Simulation summary

(110) facet of ZnF2, reaction Zn* + 2 F* + 2 Htfac(g) → Zn vacancy + Zn(tfac)2(g) + 2 HF(g) (tfac = trifluoroacetylacetonate) at a top Zn atom (originally bonded to 5 F), 1.65 nm² supercell / rev-vdW-DF2//r2SCAN+rVV10 (remark: r2SCAN+rVV10 missed its lab check on which materials etch) / overall reaction energy per removed atom: 2.25 eV
reaction of the OH⁻ anion with MoO2(OH)–OMoO2OH (model compound for MoO3) that cleaves the Mo–O linkage in water, 6 additional explicit water molecules, 1 M etchant, hydrolysis / ωB97M-V/SMD//B3LYP-D4 (remark: this method missed its lab check; includes the metal's uptake of water; the metal may hold too few waters; forms with a further bridge, which can be much lower, were left out) / relative Gibbs energy of the pre-reactive complex (25 °C, separated reactants as zero): -100.1 kJ/mol / ΔG‡ (Mo–O cleavage, 25 °C, vs. separated reactants): -58.8 kJ/mol / product-complex free energy at 25 °C, referenced to the free reactants: -75.0 kJ/mol